{"formula": "IrCoNiSi₆", "sg": "P3m1", "xc": "MACE-MPA-0 (machine-learned potential)", "remark": "without LO-TO splitting", "highest zone-center phonon [cm-1]": 360}
{"formula": "ordered CsI₀.₅Br₀.₅", "sg": "Fm-3m", "case": "-0.8% biaxial strain parallel to (001)", "xc": "PBEsol", "remark": "without LO-TO splitting", "highest zone-center phonon [cm-1]": 72}
{"formula": "MgGeN2", "sg": "P3m1", "case": "at 12 GPa", "xc": "PBEsol", "remark": "without LO-TO splitting", "highest zone-center phonon [cm-1]": 867}
{"formula": "FeAu₂Ni", "sg": "P4/mmm", "xc": "SevenNet-l3i5 (machine-learned potential)", "remark": "doubtful: it relaxed to a cell whose proportions differ from the given one's by over 8%; without LO-TO splitting", "highest zone-center phonon [cm-1]": 193}
{"formula": "Ti₃VO₈", "sg": "P-4m2", "xc": "PET-OMat-S (machine-learned potential)", "remark": "without LO-TO splitting", "highest zone-center phonon [cm-1]": 613}
{"formula": "chalcopyrite ZnSnSb₂", "case": "at a pressure of 4 GPa", "xc": "PBEsol", "remark": "without LO-TO splitting", "highest zone-center phonon [cm-1]": 232}
{"formula": "Mg₂TiGeO₆", "sg": "R3", "xc": "rigid-ion Morse (force field)", "remark": "without LO-TO splitting", "highest zone-center phonon [cm-1]": 831}
{"formula": "Si2GeSn", "sg": "P3m1", "case": "-2.25% uniaxial strain along [1-100]", "xc": "PET-OMAD-S (machine-learned potential)", "remark": "without LO-TO splitting", "highest zone-center phonon [cm-1]": 446}
{"formula": "HfSe2", "case": "sheet", "xc": "PBE", "remark": "without LO-TO splitting", "highest zone-center phonon [cm-1]": 221}
{"formula": "GeSc₂Se₂Te₂", "sg": "Imm2", "xc": "PET-OMAD-S (machine-learned potential)", "remark": "without LO-TO splitting", "highest zone-center phonon [cm-1]": 238}
{"formula": "NaCd₁₃", "sg": "Fm-3c", "xc": "PET-OMat-S (machine-learned potential)", "remark": "without LO-TO splitting", "highest zone-center phonon [cm-1]": 142}
{"formula": "Ti₃VWC₅", "sg": "R3m", "xc": "PET-OMAD-S (machine-learned potential)", "remark": "without LO-TO splitting", "highest zone-center phonon [cm-1]": 705}